Computed values

Task: estimate the r2SCAN+rVV10 result for a vanadium substitutional on tungsten in BaW2O6 (C2/m, #12) (site fraction 1/8) (remark: doubtful: it includes the strain energy of another functional's geometry).
Answer: ΔE_sub -0.62 eV

Task: estimate the BEEF-vdW result for a silver substitutional on zinc (Ag_Zn) in ScPt6Zn (P4/mmm, #123) (site fraction 1/4).
Answer: ΔE_sub 1.55 eV

Task: estimate the HSE result for a silicon substitutional on germanium (Si_Ge) in hexagonal MnCoGe (P6_3/mmc, #194) (site fraction 1/12) (remark: doubtful: it includes the strain energy of another functional's geometry).
Answer: ΔE_sub -0.36 eV

Q: What does PET-OMAD-S (machine-learned potential) give for Zn substituting for Si in Ir2Si (Pnma) (1 in 8)?
A: The ΔE_sub is 1.53 eV.

Q: What does GGA-PBEsol give for Co substituting for Rh (5-fold site) in HfRh6Si4 (P-6m2) (1 in 18)?
A: The ΔE_sub is 0.62 eV.

Q: What does SevenNet-l3i5 (machine-learned potential) give for a cadmium substitutional on silver (Cd_Ag) (site 1 of 4) in Ag5Al7 (Pm, #6) (site fraction 1/10)?
A: The ΔE_sub is 0.26 eV.

Task: estimate the optB88-vdW result for a silicon substitutional on titanium (Si_Ti) in 1T-titanium disulphide (P-3m1, #164) (site fraction 1/9) (remark: doubtful: it includes the strain energy of another functional's geometry).
Answer: ΔE_sub 3.10 eV

Task: estimate the r²SCAN result for a silver substitutional on copper (Ag_Cu) in Zr3NiCu2Al3 (P31m, #157) (site fraction 1/6).
Answer: ΔE_sub 0.75 eV